Calculated properties

Q: What does r²SCAN+rVV10 give for a Cl atom (bonded to 2 Ga of the surface) of reacted SiMe3Cl (split into C3H9Si (on O) and Cl (on Ga)) on clean β-Ga2O3(010) surface (coverage 0.73 per nm²) (remark: the surface is metastable, as it has a lower form; other products may be lower)?
A: The shortest adsorbate–surface Cl–Ga distance is 2.31 Å, the longest adsorbate–surface Cl–Ga bond is 2.36 Å and the z coordinate relative to the highest non-hydrogen atom of the slab without adsorbate is 1.5 Å.